Computed values

Formula & Space group & System & Functional & Remark & Result \\
\hline
3C-GaP & - & native Ga interstitial, total magnetization (μB): 0 for q = +3, 1 for q = +2 & DFT (r2SCAN) & one charge would lose its carrier to a band; this method missed its lab check & (+2/+3) CTL above the VBM -0.03 eV; (+2/+3) CTL below the CBM 1.88 eV \\
alpha-Al$_2$O$_3$ & R$\bar{3}$c & substitutional C on the Al site adjacent to substitutional Ga on the Al site, charge +3, spin 1, about C1 symmetry, nucleus: Al with 6 O at 1.83 to 2.00 Å, 3.26 Å from the atom with the most spin & DD-PBE0 on HSE06 geometries & - & net spin within the atom's Voronoi cell -0.010 electrons \\
gas-phase adduct of Pt(CH$_3$)$_2$(CO) with CH$_3$CH$_2$I preceding oxidative addition to form Pt(C$_2$H$_5$)(CH$_3$)$_2$I(CO) & - & multiplicity = 1 & ωB97X-D3(BJ) & - & relative entropy at 298 K and 1 bar (vs. separated reactants) -174.6 J/(mol K); net Hirshfeld charge on the first reactant moiety -0.22 e \\
ferroelectric o-phase (Pca21) HfO$_2$ (001) layer between two grounded W (110) contacts & - & 8 cation planes thick, bcc W strained to fit the film, abrupt single-domain model, polarization counted from cubic fluorite, with 1/2 H added for each outermost cation at its top interface, polarized toward the top interface & PBEsol on r2SCAN+rVV10 geometries & not checked against measurements; includes any change in the interface's reconstruction & H incorporation energy at the interface vs. the stoichiometric interface and H$_2$ at 0 K (uncorrected) -0.71 eV per H added \\
aqueous conversion of [As(C4H2O6)(OH)3]²⁻ (octahedral, singlet, ligand bound by 2 alcohol O and 1 carboxyl O) to [AsO(C4H3O6)(OH)2]²⁻ (trigonal bipyramidal, singlet, ligand bound by 1 alcohol O and 1 carboxyl O, protonated at alcohol O) & - & balanced by liquid water; ligand, in any protonation state: L-tartrate & r2SCAN-D4/SMD//B3LYP-D4 with no outer waters & not checked against measurements & standard Gibbs energy change at 25 °C 14.4 kJ/mol \\
amorphous In-Ga oxide (In:Ga = 1:1) & - & O atom (bonded to 1 In and 2 Ga; to 2 In and 2 Ga without the defect; 2.51 Å from the defect) at an O vacancy (charge +2; the missing O was bonded to 3 In and 1 Ga; nearest metals In at 2.3 Å, Ga at 2.4 Å, In at 2.6 Å, In at 2.8 Å and In at 3.8 Å) & DFT (r2SCAN) & not checked against measurements; a learned potential made the glass; without the cell's charged background, about 0.2 eV higher per unit of positive charge; with the core hole its sign may differ & initial-state O 1s core-level shift (CLS) from the mean O binding energy in the defect-free film 0.77 eV; initial-state O 1s core-level binding energy shift relative to the same atom in the defect-free structure 0.46 eV \\
V_O–S pair near the monoclinic HfO$_2$(001)/amorphous SiO$_2$ heterointerface & - & 0.7 Å from interface 1 in m-HfO$_2$ & hybrid DFT (HSE06) & one site in one model & total spin moment in charge state +2 0.00 μ_B; nearest-neighbor distance of the S atom, to O, charge state +2 1.649 Å; IAO charge of the S atom, charge state +2 0.16 e \\
hydroxylated (0001) slab of wurtzite ZnO (bridging OH: 5.6 nm⁻²) & - & surface Zn atom (bonded to 4 O; 1.3 Å below the adsorbate-free surface's top heavy atom) beside intact adsorbed iPrOH, adsorption density 0.92 nm⁻² & HSE06 ΔSCF on r2SCAN+rVV10 geometries & the slab has an unscreened polarization field; the slab's own field lowers the top's lines by roughly 0.2 eV against the substrate's; at best metastable, as a reacted form is lower; a bond of the surface opens & Zn 2p3/2 BE shift from the substrate signal 0.74 eV \\